Computed values

Ba4SnGe3O12 (#1), biaxially strained by +2% in the (001) plane
functional: PBEsol
remark: doubtful: two programs disagree under PBEsol
energy difference ΔE with respect to the unstrained lattice: 4.002 meV per atom

Li7Al (#2)
functional: HSE06
calculated E_gap: 0.00 eV

Ag2SiTe3 (#8)
functional: r2SCAN
D(E) averaged from about 0.4 eV below to about 0.4 eV above EF: 0.358 states/eV per atom

Na2LiFeH6 (#164), two-up, one-down spin sequence
functional: MS-PBEl
maximum site-projected spin moment: 1.097 μ_B
ΔE vs. the FM-start solution: 8.233 meV per Fe atom

MnFeZn4 (#71), applied [100]–[001] shear of +3.38%
functional: PBEsol+DMFT
calculated E_gap: 0.00 eV

Ru6CoAl (#200)
functional: MACE-MPA-0 (machine-learned potential)
formation energy from the elements: 0.22 eV atom⁻¹

CrTa4ZrB6 (#10)
functional: WC
D(E) averaged from about 0.4 eV below to about 0.4 eV above EF: 0.298 states/eV per atom

TaPd (#123)
functional: r2SCAN
volume per atom: 16.0 Å^3/atom